{"compound": "Ag_Mo in free-standing monolayer 2H-MoSe2", "method": "rev-vdW-DF2", "remark": "a lower bound, as the guest's own compounds aren't counted; not checked against measurements", "ΔE_f, neutral charge state, Mo-rich, Ag supplied by fcc Ag [eV]": 5.59, "ΔE_f, neutral charge state, Se-rich, Ag supplied by fcc Ag [eV]": 3.74}
{"compound": "Al3InP4", "space_group": "P-43m", "system": "Sb dopant on an In site (Sb_In), ordered alloy, at the chemical-potential limit that minimizes the defect formation energy, μ_Sb = 0 eV and μ_In = -0.76 eV referenced to the elements", "method": "r²SCAN with HSE06 band edges", "remark": "not checked against measurements", "formation energy in the +2 charge state with the Fermi level at the valence band maximum [eV]": -0.86, "formation energy in the +1 charge state with the Fermi level at the valence band maximum [eV]": 0.30, "formation energy in the 0 charge state with the Fermi level at the valence band maximum [eV]": 1.96, "formation energy in the -1 charge state with the Fermi level at the valence band maximum [eV]": 4.36, "formation energy (E_F = E_g/2) [eV]": 1.51}
{"compound": "In-Ga-Zn oxide (amorphous, 1:3:2 metal atomic ratio)", "system": "In atom (with a share of the trapped electrons; neighbours O at 2.09, 2.10, 2.22 and 2.26 Å; nearest metal Ga at 2.68 Å; 2.65 Å from the defect) at interstitial H (charge -1; as a hydroxyl; nearest metals Ga at 2.4 Å, Zn at 2.4 Å, In at 2.7 Å, Ga at 3.0 Å and Ga at 3.0 Å)", "method": "r²SCAN ΔSCF", "remark": "not checked against measurements; a learned potential made the glass; metals trap two of the electrons, and in HSE06 such forms are almost never as stable as charge +1; without the cell's charged background, about 0.2 eV higher per unit of positive charge", "E_B(In 3d) − ⟨E_B(In 3d, defect-free film)⟩ [eV]": -0.54}
{"compound": "isolated Ru adatom at the B-type step (triangular microfacet) on Re(0001)", "method": "RPBE", "remark": "the same calculation in r2SCAN+rVV10 missed its lab check on metal adatoms", "E_ads at the step foot (vs. free atom, negative = bound) [eV]": -5.791}
{"compound": "AlNi", "space_group": "Pm-3m", "system": "substitutional Mn on the Al sublattice at an anti-phase boundary on (112), rigid-body shift (1/2)[11-1]", "method": "DFT-r2SCAN", "remark": "this method probably overstates the magnetism", "m_Mn at the fault-plane nearest site [Bohr magnetons]": 3.63, "magnetic moment of Mn far from the fault [Bohr magnetons]": 3.66}
{"compound": "monoclinic HfO2", "space_group": "P21/c", "system": "Sr on Hf's site next to Ta on Hf's site, charge -2, spin 1/2, about C1 symmetry, nucleus: Ta with 7 O at 1.94 to 2.29 Å, part of the defect and with the most spin", "method": "DFT-HSE06", "remark": "transition-metal guests' couplings missed their lab check; much of the isotropic part may be the PAW potential's error; the PAW potential made test molecules' isotropic parts too large; the orbital term is left out, and may be large; the isotropic part lacks core polarization; in a test radical the isotropic part was over 25% off the all-electron value", "¹⁸¹Ta isotropic hyperfine constant a [MHz]": -458}
{"compound": "Co", "space_group": "P63/mmc", "system": "in biaxial tension in (0001), equal strains in the plane, free along its normal", "method": "RPBE", "remark": "not checked against measurements", "theoretical strength σ_th under biaxial loading (first maximum of true stress vs. strain) [GPa]": 21.8, "engineering strain at the ideal biaxial strength [%]": 12}
{"compound": "ZrHfO4", "space_group": "Pc", "system": "Ti dopant on a Hf site complexed with a C dopant on an O site (Ti_Hf–C_O), polar orthorhombic phase, Hf and Zr in alternate (001) planes, charge -1, spin 1/2, on the O site with 2 Hf and 1 Zr at a mean 2.11 Å, about C1 symmetry, nucleus: Zr with 6 O at 2.03 to 2.32 Å and 1 C at 2.27 Å, 2.27 Å from the atom with the most spin", "method": "DFT-HSE06", "remark": "hardly checked against measurements for such a metal; this charge is never the stable one; the isotropic part is numerically unsure by about 3 MHz; the isotropic part lacks core polarization", "isotropic ⁹¹Zr HFCC [MHz]": -0.94}
{"compound": "M-phase (P21/c) Hf0.5Zr0.5O2 (001) film with 6 layers of metal ions and vacuum on both sides", "system": "Hf and Zr in alternate planes, 2×1 cell, bare, doped with 1 Ta for Hf and 1 N for O per 53 Å² cell, dopants in the outermost cation layer at the face with the lower vacuum level before doping", "method": "one-shot HSE06 on r²SCAN+rVV10 orbitals and geometries", "remark": "not checked against measurements; the k-mesh can miss a band edge", "surface ionization energy, face with the higher undoped-film vacuum level [eV]": 8.34, "ionisation energy at the face with the lower vacuum level before doping [eV]": 7.47, "electron affinity on the side that had the higher vacuum level in the undoped film [eV]": 3.66, "electron affinity at the face with the lower vacuum level before doping [eV]": 2.80, "calculated band gap E_g (counting any surface states) [eV]": 4.7}
{"compound": "dissociation of MoO2(acac)2* into MoO(acac)2* and O* on Mo(321) predosed with 7.8 H per nm²", "system": "1.67 nm² cell, acac: acetylacetonate", "method": "optB88-vdW//rev-vdW-DF2", "remark": "the same calculation in rev-vdW-DF2 missed its lab check on clean surfaces' barriers; the barrier may be far too high, as the path may not begin at the reactant's lowest pose; no saddle was found on the path", "activation energy along the proposed path, from the adsorbed reactant [eV]": 1.02, "barrier along the proposed path, relative to the gas-phase reactant [eV]": -5.05}
{"compound": "wurtzite ZnO", "space_group": "P63mc", "system": "Pb on Zn's site, neutral", "method": "r²SCAN + T-matrix", "remark": "not checked against measurements", "minimum resonant phonon-scattering frequency, sharp or broad, from the phase shifts δ(ω) [THz]": 1.4}
{"compound": "interstitial H in amorphous SnO2", "system": "156-atom sample no. 1", "method": "DD-PBE0 + transition-state theory with r²SCAN prefactors", "remark": "a learned potential made the glass; the activation energy is too high, to judge by measurements on In-Ga-Zn oxides", "common logarithm of the defect's diffusion coefficient in cm² s⁻¹, charge state +1, 100 °C": -18.2, "common logarithm of the defect's diffusion coefficient in cm² s⁻¹, charge state +1, 200 °C": -14.7, "common logarithm of the defect's diffusion coefficient in cm² s⁻¹, charge state +1, 300 °C": -12.4, "common logarithm of the defect's diffusion coefficient in cm² s⁻¹, charge state +1, 400 °C": -10.8}
{"compound": "V_O near the interfaces of SiO2 on polar-terminated GaN", "system": "3.0 Å into the amorphous SiO2 from interface 1, the Ga face, (0001), of GaN against SiO2, total charge 0, reaction: among the atoms of Si-Si + a free H atom, a step that breaks Ga-O and forms Si-H", "method": "DFT-HSE06", "remark": "one path at one site in one model; the start was held apart, and is no minimum; not checked against measurements", "E_initial (ref. neutral site + isolated H atom) [eV]": -0.98}
{"compound": "Al2Au", "space_group": "Fm-3m", "system": "Cu dissolved, Δμ_i ≤ 0 and vacancy E_f ≥ 0 as the only bounds on the rich limits, no limits from other compounds", "method": "PBEsol on r²SCAN geometries", "remark": "the same calculation in r2SCAN missed its lab check; this route is in doubt", "activation energy for Al-vacancy-mediated diffusion at equilibrium under Au-rich conditions, referenced to the most stable site [eV]": 2.15, "equilibrium activation energy Q for diffusion via Al vacancies in the Al-rich limit, measured from its lowest-energy site [eV]": 4.28}
{"compound": "Rh", "space_group": "Fm-3m", "system": "Hf randomly substituted for Rh, c = 2.9/100 per lattice site", "method": "DFT-PBEsol", "mass per unit volume [g/cm³]": 12.8, "(V − V_perfect)/V_perfect at equal number of lattice sites (uncertainty ≥ 0.5 pp) [%]": 1.2}
{"compound": "OH-terminated amorphous InGaZnO4 (6.9 OH nm⁻²)", "system": "reaction O-H* + SnCl4 → O-SnCl3* + HCl (first ligand exchange), slab area 1.16 nm² per cell", "method": "RPBE//r²SCAN+rVV10", "remark": "not checked against measurements; one patch of a glass that a learned potential made; other bonds change too", "energy of the separated products relative to the separated reactants [eV]": 0.47}
{"compound": "rhombohedral AlLaO3", "space_group": "R-3c", "system": "H at an interstitial site complexed with H at an interstitial site (H_i–H_i), charge +2, Ci symmetry, atom: the other of the defect's two H, with 1 O and 2 La as neighbours", "method": "DFT-r2SCAN", "H...O separation to the closest acceptor toward which the O-H bond is directed [angstrom]": 1.83, "O···O distance to the nearest acceptor that the O–H bond points toward [angstrom]": 2.59, "θ(O-H...O) to the closest acceptor in front of the O-H bond [deg]": 132}
{"compound": "TiSi", "space_group": "Pnma", "system": "Rh diffusing by the vacancy mechanism, replacing silicon, paired with a silicon vacancy, with b < c < a", "method": "DFT-r2SCAN", "net atomic charge of Rh from Bader analysis, lowest-energy state [e]": -1.93, "local magnetic moment on Rh in the most stable configuration [Bohr magnetons]": 0, "defect-induced volume change upon relaxation, lowest-energy state [Å^3]": 1.4, "shortest Rh-Si distance in the lowest-energy state [angstrom]": 2.40, "shortest Rh-Ti distance in the lowest-energy state [angstrom]": 2.46}
{"compound": "In-Ga-Zn oxide (amorphous, 1:3:6 metal atomic ratio)", "system": "O atom (bonded to 1 In, 1 Ga and 2 Zn; 3.72 Å from the defect) at interstitial H (charge -1; as a hydroxyl; nearest metals Zn at 2.3 Å, Zn at 2.5 Å, Ga at 2.6 Å, Ga at 2.6 Å and Zn at 2.7 Å)", "method": "HSE06 on r²SCAN geometries", "remark": "such values missed their lab check; a learned potential made the glass; it may ionize in a larger cell; metals trap two of the electrons, and in HSE06 such forms are almost never as stable as charge +1", "¹⁷O quadrupolar coupling constant C_Q [MHz]": 2.38}
{"compound": "B diffusion along the coincidence interface of Cu(111) with β-Si3N4(0001)", "system": "matched at 9:1 surface cells, rotated by 0°, Si3N4 strained by -0.3% and -0.3%", "method": "DFT-r2SCAN", "remark": "this method missed its lab check; an idealized interface; a path might leave an antisite behind", "activation energy for diffusion along [-101] (including any defect formation energy) [eV]": 1.17, "activation energy for diffusion along [1-21] (including any defect formation energy) [eV]": 1.17, "activation energy in the easiest direction minus the bulk value [eV]": 0.21, "E_a,gb(min) − E_a,bulk + ΔE_seg [eV]": -0.80}
{"compound": "LuAlSi", "space_group": "Cmcm", "method": "RPBE", "remark": "not checked against measurements", "areal ballistic conductance for transport normal to the (001) plane [×10¹⁵ S/m²]": 0.363, "areal ballistic conductance for transport normal to the (100) plane [×10¹⁵ S/m²]": 0.527, "areal ballistic conductance for transport normal to the (010) plane [×10¹⁵ S/m²]": 0.290, "areal ballistic conductance for transport normal to the (110) plane [×10¹⁵ S/m²]": 0.500, "areal ballistic conductance for transport normal to the (101) plane [×10¹⁵ S/m²]": 0.468, "areal ballistic conductance for transport normal to the (011) plane [×10¹⁵ S/m²]": 0.358}
{"compound": "cubic Y2O3", "space_group": "Ia-3", "system": "O vacancy defect complexed with a Si dopant on an Y site (Vac_O–Si_Y), charge state +1, at the Y site coordinated by 6 O at 2.25–2.33 Å", "method": "DFT-r2SCAN", "remark": "such values missed their lab check", "defect-induced change in the 1s binding energy of one oxygen atom 3.5 Å from the center of the defect (initial-state model, relative to the perfect crystal) [eV]": 0.41, "defect-induced change in the 1s binding energy of one oxygen atom 3.9 Å from the center of the defect (initial-state model, relative to the perfect crystal) [eV]": 0.20, "O 1s binding energy shift from the defect-free crystal in the initial-state approximation, for one atom 4.6 Å from the defect centre (lower value of 2 site types at this distance) [eV]": 0.19, "O 1s BE(defective) − BE(pristine), initial state only, single atom, higher-valued of 2 kinds of site at 4.6 Å from the defect centre [eV]": 0.27}
{"compound": "Si0.5Ge0.5(100) with Si–OH and Ge–H on every dimer, alternating sides along the dimer row", "system": "O atom (bonded to Ru; one of 2 alike) of intact adsorbed RuO4, at a coverage of 0.82/nm²", "method": "r²SCAN+rVV10", "remark": "one random arrangement of the alloy; at best metastable, as a reacted form is lower; a bond of the surface opens", "bonded O–Ru distance [angstrom]": 1.67, "height z (z = 0 at the top heavy atom of the adsorbate-free surface) [angstrom]": 2.8}
{"compound": "PbF2 bulk", "space_group": "Fm-3m", "system": "etch reaction PbF2(s) + 2 HBr(g) → PbBr2(g) + 2 HF(g)", "method": "HSE06-D3(BJ)//r²SCAN+rVV10", "remark": "only r2SCAN+rVV10 has a lab check's verdict", "ΔE_overall per atom removed [eV]": 1.01}
{"compound": "excess Zr atom in non-crystalline HfO2", "system": "total cell charge 0, mean over cells of the lowest-energy site", "method": "DFT-r2SCAN", "remark": "this method missed its lab check; a learned potential made the glass; charge or spin leaves the guest in some cells", "d_min(Zr–X), X = any neighbouring atom [angstrom]": 2.06}
{"compound": "Si2H6 on Ni/Si-terminated NiSi(111) in the presence of preadsorbed chlorine (6.9 × 10¹⁴ atoms/cm²)", "system": "cell cross-section 1.16 nm^2", "method": "rev-vdW-DF2", "remark": "this method missed its lab check on clean surfaces", "adsorption energy E_ads (negative = bound) [eV]": -0.47}
{"compound": "MoP", "space_group": "P-6m2", "system": "Fe diffusing by the vacancy mechanism, substitutional on the P site, paired with V_P", "method": "RPBE on r²SCAN geometries", "remark": "the same calculation in r2SCAN missed its lab check; an upper bound", "extrinsic diffusion activation energy (fixed vacancy concentration) [eV]": 1.71}
{"compound": "gaseous HfCpMe", "system": "name: (cyclopentadienyl)(methyl)hafnium", "method": "G0W0@ωB97X-D3(BJ)//ωB97X-D3(BJ)", "remark": "not checked against measurements; spin-contaminated", "binding energy of occupied level 7 counted down from the HOMO, degenerate levels counted once [eV]": 17.8, "binding energy of occupied level 8 counted down from the HOMO, degenerate levels counted once [eV]": 18.2, "binding energy of occupied level 9 counted down from the HOMO, degenerate levels counted once [eV]": 20.8, "binding energy of occupied level 10 counted down from the HOMO, degenerate levels counted once [eV]": 22.7, "binding energy of occupied level 11 counted down from the HOMO, degenerate levels counted once [eV]": 27.1}
{"compound": "Si(110), with one H on each top Si atom", "system": "etch step (*Si)(*SiH)2SiI + I(g) → (*SiH)2SiI2 + *Si• (I• breaking the Si-Si back bond), 1.25 nm² cell", "method": "HSE06-D3(BJ)//r²SCAN+rVV10 with a ωB97M-V cluster correction", "remark": "r2SCAN+rVV10 missed its lab check on barriers; semilocal DFT tends to lower or remove radicals' barriers; without the halogen atom's spin-orbit coupling", "transition-state energy vs. reactants at infinite separation [eV]": 0.51}
{"compound": "hexagonal La2O3", "space_group": "P-3m1", "system": "Cu on La's site, charge +1, spin 1/2, about C1 symmetry, nucleus: O with 5 La at 2.68 to 2.81 Å and 2 O at 2.92 to 2.98 Å, with the most spin", "method": "DFT-HSE06", "remark": "a lower, rearranged state exists", "isotropic hyperfine interaction with the oxygen-17 nucleus [MHz]": -39.9, "¹⁷O anisotropic HFCC A_aniso (A∥ = A_iso + 2A_aniso) [MHz]": -127, "¹⁷O quadrupolar coupling constant C_Q [MHz]": -16.0, "asymmetry parameter of the electric-field-gradient (EFG) tensor": 0.02, "atomic spin population (Voronoi partitioning) [electrons]": 0.897, "s-orbital spin population in the atom's PAW sphere [electrons]": 0.012}
{"compound": "a single Mn adatom on W(110) under 1.5% of biaxial tension", "method": "RPBE", "remark": "the same calculation in r2SCAN+rVV10 missed its lab check on metal adatoms", "adsorption energy referenced to the isolated gas-phase atom (negative if bound) [eV]": -3.136}
{"compound": "AlSb (F-43m) with Zn replacing 1.56% of the Al atoms (2.7×10²⁰ cm⁻³)", "system": "without spin-orbit coupling, r2SCAN+rVV10 cell size and shape kept as before doping, periodically spaced neutral dopants", "method": "LAK on r²SCAN geometries", "remark": "not checked against measurements", "band velocity at E_F normalised to the undoped value after correction for band folding by the dopant array": 0.96, "Fermi-surface spectral weight of the unfolded band [%]": 91, "Zn band character at E_F [%]": 1.7, "projected weight of the undoped band on the atom to be replaced, at the Fermi surface [%]": 0.2}